Computed values

Q: What does MS0 give for Ag3O (space group P-31m, #162)?
A: The mean density of states in a window of roughly ±0.4 eV centred on EF is 0.195 states/eV per atom.